Simulation summary

1. HfNbMnCo (F-43m), (110) surface, 4.3 Å film: hybrid DFT (HSE06) magnetic moment 0.71 μB/atom
2. UFe2CSi (Cmcm): DFT (PBEsol) magnetic moment 0.15 μB/atom
3. CoPt(001) (P4/nmm), 7.2 Å film: MS1 (remark: doubtful) magnetic moment 1.14 μB/atom
4. Ir2Co2NiAl5, (110)-oriented film, about 8 Å thick ({101} on the underlying tetragonal axes), with Ag for the outermost Al: DFT (PBEsol) magnetic moment 0.11 μB/atom